DFT results

crystal, space group, case, method, remark, result
Fe6Ge2P, P-62m, "neutral Fe vacancy (13-fold site), 27-atom cell", HISS, -, average DOS within approximately ±0.4 eV of the Fermi level 0.280 states/eV per atom; spin polarisation near the Fermi level -1.76 %; total magnetic moment per cell 42.77 μ_B; largest single-site spin moment (m_max) 3.058 μ_B
cubic YbSn3, Pm-3m, "(111) surface, 8.0 Å thick film", BEEF-vdW, doubtful: it includes the strain energy of another functional's geometry, γ_surf 0.53 J m⁻²